First-principles data

PBEsol on r²SCAN+rVV10 geometries run on freestanding ZrO2 membrane with (010) faces and 8 cation layers, derived from the polar oIII polymorph (Pca2_1), unpassivated film, lattice optimized in the film plane, pre-relaxation areas, c is the polar axis (remark: not checked against measurements) finished: E_surf (mean of both faces) = 1.70 J/m^2, ΔE_tot w.r.t. the bulk P21/c phase = 407.9 meV per cation, parent-crystal ΔE vs. bulk monoclinic (P21/c) = 52.3 meV per cation, absolute difference in E_vac between the top and bottom surfaces = 0.00 eV
r²SCAN+rVV10 run on unsupported 8-cation-layer HfO2 (112) slab cleaved from the tetragonal P42/nmc phase, Miller indices referred to a 3.6 × 3.6 × 5.2 Å cell, 1 NH3 adsorbed per 36 Å² surface cell on each side (remark: not checked against measurements; it may have no barrier to the lower form; only metastable) finished: E_surf (mean of both faces, relative to the crystal and free NH3 at 0 K) = 1.23 J/m^2, formation energy relative to monoclinic P21/c bulk and gas-phase NH3 at 0 K = 476.8 meV per cation, binding energy per adsorbed NH3 relative to the pristine film (negative for favorable binding) = -1.945 eV, ΔE above the lowest-energy configuration found for the same film = 27 meV per cation